| Crystal | Symmetry | System | Functional | Remark | Result | observed |
|---|---|---|---|---|---|---|
| orthorhombic Mn3P | Cmcm | [010] axis strained uniaxially by -0.8% | MACE-MPA-0 (machine-learned potential) | - | energy relative to the unstrained structure 0.534 meV/atom; axial stress under uniaxial loading (tensile positive) -1.850 GPa | - |
| triclinic Cu2HPO4 | P1 | - | DFT-HSE06 | doubtful: it includes the strain energy of another functional's geometry | ΔHf -1.39 eV per atom | - |
| cubic perovskite TlMnF3 | - | [001] axis strained uniaxially by -2% | LDA+U | - | electron band mass 0.44 m_0 | - |
| tetragonal Rb2ZnGeSe4 | P42/mcm | - | BEEF-vdW | - | calculated energy band gap 0.17 eV | - |
| Ni3Tl2Se2 | R-3m | - | PET-OMat-S (machine-learned potential) | - | lowest zone-centre optic mode frequency (negative when imaginary) 51.95 1/cm | - |
| orthorhombic Na3PuO4 | Fmmm | - | PBE0 | - | total magnetic moment per atom 0.38 Bohr magnetons per atom | - |
| monoclinic C2As2F12N2Te4 | P21/c | - | HSE06+D3 | - | average volume per atom 19.2 Å³/atom | - |
| trigonal InAl5PSb5 | P3m1 | cell parameters taken from InGa5PSb5 | DFT-HSE06 | - | calculated minimum direct band gap 0.413 eV | - |
| trigonal BaMoPO6 | P312 | - | SCAN | doubtful: it includes the strain energy of another functional's geometry | ΔHf -2.50 eV per atom | - |
| trigonal In3Y4BN8 | P3m1 | pressure: 10 GPa | SevenNet-l3i5 (machine-learned potential) | - | average volume per atom 15.1 Å³/atom | - |
| rhombohedral KBe2BO3Cl2 | R32 | - | SevenNet-l3i5 (machine-learned potential) | - | average volume per atom 16.9 Å³/atom | - |
| triclinic La2Fe2SiGe3 | P1 | - | DFT-PBEsol | - | ΔHf -0.65 eV per atom | - |
| tetragonal Ti2Ag | I4/mmm | - | DFT-r2SCAN | - | unit-cell parameter a 2.938 Å; unit-cell parameter c 11.89 Å; crystallographic density Dx 6.587 g/cm^3; nearest-neighbor distance averaged over all atoms 2.832 Å | a = 2.95 Å (MoSi2 type (C11b)) |
| rhombohedral In5GaAlN7 | R3m | - | PET-OMAD-S (machine-learned potential) | - | ΔHf -0.04 eV per atom | - |
| tetragonal Hg4Ag5 | I4/mmm | - | DFT-r2SCAN | - | DOS near EF (about ±0.2 eV) 0.276 states/eV per atom | - |
| tetragonal SrLiSeF | P4/nmm | - | LC-ωPBE | - | calculated energy band gap 8.92 eV | - |
| 3R-YCuO2 | - | ε_biax = +1% in the (0001) plane | DFT-HSE06 | - | electron band mass 0.67 m_0 | - |
| tetragonal C3H9In | P42/n | pressure: 4.5 GPa | PET-OMat-S+D3(BJ) (machine-learned potential) | without LO-TO splitting | top zone-centre optical mode 3159 1/cm | - |
| orthorhombic Pd6Cu2Zn | Fmmm | - | PET-OMat-S (machine-learned potential) | - | lowest zone-centre optic mode frequency (negative when imaginary) 97.25 1/cm | - |
| monoclinic Co4NiCu5 | Cm | ε_biax = +1.2% in the (100) plane | DFT-PBEsol | - | DOS near EF (about ±0.2 eV) 1.022 states/eV per atom; spin polarisation in the vicinity of the Fermi level -62.46 %; largest local magnetic moment (spin contribution) 1.597 μ_B; energy relative to the unstrained structure 2.874 meV/atom; mean in-plane stress σ∥ (positive = tensile) 3.620 GPa | - |
| PtGe2SeTe2 | Imm2 | - | DFT-r2SCAN | - | crystallographic density Dx 7.345 g/cm^3; nearest-neighbor distance averaged over all atoms 2.569 Å; unit-cell parameter a 4.470 Å; lattice constant b 16.34 Å; unit-cell parameter c 4.175 Å; mean bond length between the Pt site and its 6 nearest neighbours 2.946 Å | - |
| rhombohedral Rb2FeSe2O6 | R-3m | - | DFT-PBEsol | - | bulk elastic modulus 56 GPa | - |
| delta-Pd2Al3 | P-3m1 | [1-100] axis strained uniaxially by +1% | DFT-r2SCAN | - | calculated energy band gap 0.00 eV | - |
| NbV4Co | F-43m | - | DFT-HSE06 | doubtful | ΔHf 0.15 eV per atom | - |